Simulation summary

With DFT (LDA), we obtain for monoclinic InAlAsSb in Pm a θ_D from the mean sound velocity of 261.7 K.
Calculations on rhombohedral NaLiTaNbO6 in R3 with SevenNet-0 (machine-learned potential) yield a θ_D from the mean sound velocity of 432.6 K.
With DFT (PBEsol), we obtain for monoclinic Mo6C5 in C2/m a θ_D from the mean sound velocity of 569.1 K.
Calculations on rhombohedral YInScAlO6 in R3 with DFT (PBEsol) yield a θ_D from the mean sound velocity of 568.5 K.
Calculations on monoclinic HfV2TiO8 in Pm with MACE-MPA-0 (machine-learned potential) yield a θ_D from the mean sound velocity of 324.5 K.
With PET-OMAD-S (machine-learned potential), we obtain for orthorhombic ordered GaP0.5As0.5 in Pmn2_1 a θ_D from the mean sound velocity of 350.3 K.
With MACE-MPA-0 (machine-learned potential), we obtain for orthorhombic Pt3Si2 in Cmcm a θ_D from the mean sound velocity of 287.4 K.
With DFT (PBEsol), we obtain for monoclinic Ag2Nb2N3F3 in C2 a θ_D from the mean sound velocity of 256.2 K.
With MACE-MPA-0 (machine-learned potential), we obtain for orthorhombic ordered GaP0.4As0.6 in Imm2 a θ_D from the mean sound velocity of 345.4 K.
Calculations on Ga2Al3B3N8 in Pm with PET-OMAD-S (machine-learned potential) yield a θ_D from the mean sound velocity of 914.3 K.
With PET-MAD-S 1.6+D3(BJ) (machine-learned potential), we obtain for monoclinic In2AlPAs2 in Cm a θ_D from the mean sound velocity of 290.3 K.
Calculations on monoclinic InGaAlP3 in Cm with PET-OMat-S (machine-learned potential) yield a θ_D from the mean sound velocity of 386.8 K.
Calculations on rhombohedral ZnCdGeSiO6 in R3 with MACE-MPA-0 (machine-learned potential) yield a θ_D from the mean sound velocity of 423.2 K.
With DFT (PBEsol), we obtain for InScZnO4 in R3m a θ_D from the mean sound velocity of 449.6 K.
With DFT (PBEsol), we obtain for cubic ordered InSb0.75As0.25 in P-43m (remark: doubtful: the k-mesh, or the interpolation on it, may be too coarse) a θ_D from the mean sound velocity of 160.3 K.
With SevenNet-l3i5 (machine-learned potential), we obtain for tetragonal Pt2Cu2Te3S in I4/mmm a θ_D from the mean sound velocity of 216.0 K.